DFT results

| Crystal | System | Theory | Remark | Energy change from the stoichiometric interface (relative to O2 at 0 K, uncorrected) [eV per O added] |
|---|---|---|---|---|
| a shorted capacitor of polar (Pca21) Hf0.5Zr0.5O2 (001) between N-ended TiN(111) electrodes | 8 cation planes thick, ordered alloy, rock-salt TiN strained to fit the film, abrupt single-domain model, polarization counted from cubic fluorite, with 1/2 O added for each outermost cation at its top interface, polarized away from the top interface | LDA on r²SCAN+rVV10 geometries | not checked against measurements; an electrode reconstructed; an electrode reconstructed in the reference capacitor; includes any change in the interface's reconstruction | -3.47 |